- Ag2Te in P212121, #19: r2SCAN+rVV10 magnetic moment 0.0 μB per atom
- LaZrN2 in R-3m, #166: r2SCAN+rVV10 bulk modulus 193 GPa
- NiGeO3 in R-3, #148: r²SCAN density 6.21 g/cm³, energy above competing phases 28 meV/atom, cohesive energy 4.98 eV/atom
- Rb2MgSiTe2Se2 in P21212: HSE06 calculated band gap 2.7 eV
- GaMoTe3 in P3, #143: r2SCAN+D4 magnetic moment 0.0 μB per atom
- La2Pd2Se in P-3m1, #164: r²SCAN magnetic moment 0.0 μB per atom
- La6Zn2O6Te2Se3 in I-4m2, #119: evGW0 from r2SCAN least direct gap by evGW0 3.20 eV
- Ga(OH)2F in P-1, #2, (11-1) face, against: InP: DD-RSH-CAM, as a correction to r2SCAN+rVV10 (remark: about 0.5 eV less on a face of like energy) ionisation energy by DD-RSH-CAM 11.87 eV, electron affinity by DD-RSH-CAM 3.36 eV
- GaGe11F24 in P1, #1: r2SCAN+D4 magnetic moment 0.0 μB per atom
- SiO2 in C2/m, #12: BEEF-vdW density 1.94 g/cm³; vs expt.: SiO2 (low-tridymite): density 2.26 g/cm³ (298 K)
- SrRhGe3 in Cmmm, #65, (131) face: r²SCAN work function 3.7 eV
- KBa3Sb2BO3 in P-6m2, #187: HSE06 calculated band gap 1.1 eV